Computed values

Crystal	Space group	Theory	Shear elastic modulus [GPa]	Modulus of elasticity in tension [GPa]
CsPt2As3	R-3m	r²SCAN	8	23
orthorhombic CuGaHg2MgTe5	#20	r2SCAN+rVV10	17	44
monoclinic Cr2NbO14SbY4	#12	r2SCAN+U	110	277
orthorhombic Sb3Te5Y4	#25	r2SCAN+rVV10	37	94
triclinic AlCd3CuTe5	#1	r2SCAN+rVV10	18	47
tetragonal Co2KS2	#139	r²SCAN	30	77
cubic Fe2O12Si3Sr3	#230	r2SCAN+U	82	208
trigonal Br2CHf2	#164	r2SCAN+D4	29	74
monoclinic Bi5Ge3O30Pd2Sb5	#5	r2SCAN+rVV10	71	185
cubic FeRuSnZr	#216	r2SCAN+rVV10	103	257
TlY2Cu3O6	C2/m	r2SCAN+U	28	78
hexagonal Cu4NiY	#187	r²SCAN	55	144
monoclinic BiCsS2	#15	r²SCAN	7	17
hexagonal Li2Te	#194	r2SCAN+rVV10	19	46
Cu2CdSiTe2S2	C2	r²SCAN	27	70
trigonal C7MgSi7	#156	r²SCAN	177	412
rhombohedral CsH2I2Rb3Se2	#166	r2SCAN+rVV10	5	14
BeB7P8	F-43m	r²SCAN	118	283
monoclinic NbO5V	#14	r2SCAN+U	38	85
tetragonal MgN4TaTi2	#123	r²SCAN	204	495
hexagonal B5La3Rh9Si	#189	DFT-LDA	101	264
orthorhombic LiO2Ti	#70	r2SCAN+U	91	224
orthorhombic O12Rb2Sb2UW	#26	r²SCAN	56	139
tetragonal Al2Ca3O12Sn2Ti	#142	r²SCAN	72	184